* OH-terminated monoclinic HfO2(001) (7.6 bridging OH nm⁻²), band of the antisymmetric Hf-O stretch of O bonded to two Hf and Mo (mixed with the Hf-O stretch of O bonded to two Hf and Mo; antisymmetric Mo-O stretch of O bonded to two Hf and Mo; the lower in wavenumber of 2 such; one mode per cell) at the reacting site after the step O-H* + O-MoO2Cl* → (O)2MoO2* + HCl (earlier: MoO2Cl2 binds at O-H and loses Cl as HCl), supercell cross-section 1.1 nm²: rev-vdW-DF2 (remark: the product may have lower forms) average bond length for the stretching mode 2.076 Å
* subsurface N_i in ScSi(010) (Sc termination), axes c < a < b, the most weakly bound atom of an adsorbed layer of 10.3 N atoms/nm² (6 per cell), with the others left on the surface, most stable site up to 2.15 Å deep: r2SCAN+rVV10 on rescaled rev-vdW-DF2 geometries (remark: the same calculation in rev-vdW-DF2 missed its lab check on pure metals) E_rel with respect to N_ads 0.23 eV
* CoH(PF3)4(g) + 4 SiH3Cl(g) → CoSi2(s) + 4 PF3(g) + 2 SiCl2(g) + 13/2 H2(g): ωB97M(2) with measured sublimation enthalpies and rev-vdW-DF2's formation energy of the solid (remark: the same calculation in ωB97M-V missed its lab check) enthalpy of reaction at 298 K 5.20 eV
* non-crystalline In–Ga–Zn oxide with [In]:[Ga]:[Zn] = 1:4:1, Ga atom (neighbours O at 1.84, 1.85 and 1.99 Å; H at 1.56 Å; nearest metal Ga at 2.99 Å; 1.56 Å from the defect) at an O vacancy holding two H (charge 0; as two H on metals; the missing O was bonded to 2 Ga and 1 Zn; nearest metals Ga at 1.8 Å, Ga at 2.4 Å, Zn at 2.6 Å, Ga at 3.0 Å and Ga at 3.6 Å): r²SCAN (remark: such values missed their lab check; a learned potential made the glass; includes a lasting rearrangement of the glass) ⁷¹Ga C_Q 26.6 MHz, electric field gradient asymmetry parameter 0.77